A surface Ni atom (bonded to H, 6 Al and 4 Ni; 0.2 Å below the adsorbate-free surface's top heavy atom; one of 2 alike) beside reacted SiH(NMe2)3 (split into C6H18N3Si (on Al and Ni) and H (on Ni)) on clean NiAl(110) surface (surface coverage 1.08 nm⁻²) was studied in r2SCAN on r2SCAN+rVV10 geometries (remark: other products may be lower), where its Ni Bader charge (ground state) equals -1.40 e and its atoms-in-molecules (AIM) charge on Ni with the core vacancy present and its charge counted equals -0.62 e.